Computed values

crystal; space group; system; theory; ionization energy [eV]
Cs2PSe5; P-1; (001) surface, ending in Se over Cs, from the bulk band edges; HSE06; 5.41
BaCe(CO3)2F; R-3m; (0001) surface, ending in half a plane of Ba over F, from the bulk band edges; r2SCAN+U; 2.35
triclinic Ag1 Fe1 O7 V2 (001) surface; P-1, triclinic; top layer O, then Ag, from the bulk band edges; HSE06; 7.72
orthorhombic Ba2 Sn1 (100) surface; Pnma, orthorhombic; top layer Ba, then Ba, from the bulk band edges; r²SCAN; 1.88